{"compound": "Ru₃Pt₂Ag", "space_group": "Cm, #8", "method": "r2SCAN+SOC", "near-Fermi-level density of states (DOS, window half-width ≈ 0.2 eV) [states/eV per atom]": 1.060}
{"compound": "ordered Zr₀.₄Ti₀.₆C", "space_group": "R3̄m, #166", "system": "neutral Ti_Zr, 40-site supercell", "method": "r2SCAN+D3(BJ)-ATM", "near-Fermi-level density of states (DOS, window half-width ≈ 0.4 eV) [states/eV per atom]": 0.144}
{"compound": "BaAs₃", "space_group": "P2₁/c, #14", "system": "(001) slab, thickness t = 8.5 Å", "method": "HSE06", "calculated min. direct gap [eV]": 0.900}
{"compound": "Au12CuIn3", "space_group": "P4/mmm", "system": "neutral Cu-on-In antisite (site 1 of 2), 32-atom cell, from the pure elements", "method": "SevenNet-0 (machine-learned potential)", "energy of formation [eV]": 0.55}
{"compound": "Sc4Rh2CuZn", "space_group": "R-3m", "method": "MACE-MPA-0 (machine-learned potential)", "volume [Å^3/atom]": 17.3}
{"compound": "TiNb4Ge3", "space_group": "I4/mcm", "system": "(101) surface, 4.5 Å film", "method": "r²SCAN", "average nearest-neighbor distance [Å]": 2.612, "film thickness measured between the outermost atomic centers [Å]": 3.062, "separation of the closest pair of atoms [Å]": 2.564}
{"compound": "Cr₂Pt₆B", "space_group": "Fm3̄m, #225", "system": "(111) slab, thickness t = 13.8 Å", "method": "GGA-PBEsol", "average nearest-neighbor distance [Å]": 2.224, "film thickness measured between the outermost atomic centers [Å]": 11.58, "separation of the closest pair of atoms [Å]": 2.050}
{"compound": "SnGe₂Se₂Te", "space_group": "Cmc2₁, #36", "system": "(110) slab, thickness t = 11.4 Å", "method": "HSE06", "surface energy γ [J/m2]": 0.04}
{"compound": "Mg₃Y₂Co₂", "space_group": "Cmmm, #65", "method": "GGA-PBEsol", "a-axis length [Å]": 3.725, "b lattice parameter [Å]": 20.95, "unit-cell parameter c [Å]": 3.763, "D_calc [g/cm3]": 4.169, "average nearest-neighbor distance [Å]": 2.706, "separation of the closest pair of atoms [Å]": 2.278}
{"compound": "TiAl₅", "space_group": "C2/m, #12", "method": "r²SCAN", "a-axis length [Å]": 5.010, "b lattice parameter [Å]": 8.491, "unit-cell parameter c [Å]": 4.843, "D_calc [g/cm3]": 3.159, "average nearest-neighbor distance [Å]": 2.786, "angle β between the conventional lattice vectors a and c [°]": 111.1}
{"compound": "sigma-nickel pyrophosphate", "system": "(010) slab, thickness t = 14.7 Å", "method": "BEEF-vdW", "remark": "not the ground state", "conduction band minimum below the vacuum level [eV]": 6.26}
{"compound": "TaSi2", "space_group": "P3212", "method": "LDA", "near-Fermi-level density of states (DOS, window half-width ≈ 0.4 eV) [states/eV per atom]": 0.301}
{"compound": "Cs2AgF4", "space_group": "I4/mmm", "system": "(001) surface, 14.4 Å film", "method": "PET-MAD-S 1.6 (machine-learned potential)", "surface energy γ [J/m2]": 0.14}
{"compound": "Ta₅W₆Mo", "space_group": "Immm, #71", "system": "neutral Va_W (next to 2 Mo and 6 Ta), supercell size: 24 atoms, reference: pure elements", "method": "optPBE-vdW", "remark": "doubtful: it includes the strain energy of another functional's geometry", "energy of formation [eV]": 3.16}
{"compound": "Ti₃B₄", "space_group": "C2/m, #12", "system": "Ag_Ti (7-fold site), on 1 of 15 sublattice sites", "method": "r²SCAN", "a-axis length [Å]": 4.457, "b lattice parameter [Å]": 13.75, "unit-cell parameter c [Å]": 3.036, "mean dopant–neighbour distance over the 7 closest atoms [Å]": 2.442, "per-atom volume change ΔV/V0 [%]": 0.420}
{"compound": "zirconium vanadate (ZrV₂O₇)", "space_group": "Pa3̄, #205", "system": "Br_O (next to 1 V), on 1 of 28 sublattice sites", "method": "MS1", "net magnetic moment of the simulation cell (spin only) [μB]": 0.998, "largest atomic spin magnetic moment [μB]": 0.880}
{"compound": "NbV₂Mo", "space_group": "P4/mmm, #123", "system": "(110) slab, thickness t = 8.7 Å", "method": "optB88-vdW", "E_vac − EF [eV]": 4.86}
{"compound": "AgInSeTe", "space_group": "R3m", "system": "(11-20) surface, 4.4 Å film", "method": "LDA", "valence band maximum below the vacuum level [eV]": 5.80}
{"compound": "Ni₄AuAgIn₆", "space_group": "P2/m, #10", "system": "neutral Au_In (next to 1 Ag, 1 Au, 3 In and 4 Ni), supercell size: 36 atoms, reference: pure elements", "method": "r²SCAN", "energy of formation [eV]": 0.51}
{"compound": "La2Ti2O7", "system": "(110) film, about 12 Å thick (on the ordered crystal's own axes), with S for the outermost O", "method": "HSE06", "calculated min. direct gap [eV]": 4.355}
{"compound": "K₂CuCoH₆", "space_group": "P3̄m1, #164", "method": "r²SCAN", "calculated bandgap energy [eV]": 1.51}
{"compound": "Cs₄H₃Br", "space_group": "Pmmm, #47", "method": "rMS-RPBEl", "calculated bandgap energy [eV]": 3.30}
{"compound": "Ca₂ZrPbO₆", "space_group": "R3, #146", "system": "neutral Pbᵢ, 40-site supercell", "method": "GGA-PBEsol", "remark": "doubtful", "calculated largest energy gap near the Fermi level [eV]": 1.238}
{"compound": "ordered Mg₀.₈Zn₀.₂Cu", "space_group": "P4/mmm, #123", "system": "(110) slab, thickness t = 6.5 Å", "method": "r²SCAN", "E_vac − EF [eV]": 4.09}
{"compound": "CuBi₄Te₇", "space_group": "P3̄m1, #164", "system": "Sn_Bi (site 2 of 2), on 1 of 12 sublattice sites", "method": "TM", "remark": "doubtful: it includes the strain energy of another functional's geometry", "substitution energy E_sub [eV]": 0.07}
{"compound": "CaLaSe₂", "space_group": "I4₁/amd, #141", "system": "(001) slab, thickness t = 8.9 Å", "method": "r²SCAN", "average nearest-neighbor distance [Å]": 2.936, "film thickness measured between the outermost atomic centers [Å]": 6.364, "separation of the closest pair of atoms [Å]": 2.820}
{"compound": "Mg₃RhPt₂", "space_group": "P3̄m1, #164", "system": "(101̄0) slab, thickness t = 7.6 Å", "method": "HSE06", "calculated bandgap energy [eV]": 0.00}
{"compound": "Li2FeSiO4", "space_group": "Pmn21", "method": "PBEsol+DMFT", "largest long-lived d-shell local moment in the paramagnetic state [μB]": 3.852, "largest instantaneous d-shell moment m_inst [μB]": 3.872}
{"compound": "wurtzite zinc selenide", "system": "Zr_Zn, on 1 of 24 sublattice sites", "method": "revPBE0", "remark": "doubtful", "net magnetic moment of the simulation cell (spin only) [μB]": 2}
{"compound": "SnGe₂", "space_group": "I4₁/amd, #141", "system": "(001) slab, H-terminated 18.0 Å slab", "method": "mBEEF", "remark": "doubtful: it includes the strain energy of another functional's geometry", "E_surf with the bulk solid and H₂ molecules as reference states [J/m2]": 0.393}
{"compound": "V₄WRu", "space_group": "Cmmm, #65", "system": "(100) slab, thickness t = 4.2 Å", "method": "GGA-PBEsol", "E_vac − EF [eV]": 4.65}
{"compound": "Rb₂NaNiF₆", "space_group": "Fm3̄m, #225", "system": "(110) slab, thickness t = 11.8 Å", "method": "r²SCAN", "E_vac − EF [eV]": 6.28}